Simulation summary

formula & symmetry & theory & remark & magnetic moment per atom [μ_B/atom] \\
\hline
Li$_4$CuF$_6$ & C2/m & r2SCAN & the magnetic order is undecided & 0.09 \\
LiMgAlF$_6$ & P$\bar{3}$1c & r2SCAN & - & 0.00 \\